Formula; Case; Method; Remark; ¹⁷O C_Q [MHz]
amorphous InGaZnO4 with a low mass density of 5.24 g cm⁻³; "O atom (bonded to 1 In, 1 Ga and 1 Zn; 3.31 Å from the defect) at interstitial H (charge +1; as a hydroxyl; nearest metals Zn at 2.4 Å, In at 2.6 Å, In at 2.9 Å, In at 3.1 Å and Ga at 3.2 Å)"; HSE06 on r2SCAN geometries; "such values missed their lab check; a learned potential made the glass"; 5.29